Task: estimate the HSE06+D3(BJ) result for Ga5In3Se5S3 [P3m1] (at a pressure of 3 GPa).
Answer: lowest optical phonon at the zone centre (negative if imaginary) 20.90 cm⁻¹